When CuInSSe (Cc) is calculated with DFT (r2SCAN), the volume is 23 Å³/atom.
When ZnPd2Cu (Fm-3m) is calculated with DFT (r2SCAN), the lowest optical phonon at the zone centre (negative if imaginary) is 158.1 cm⁻¹.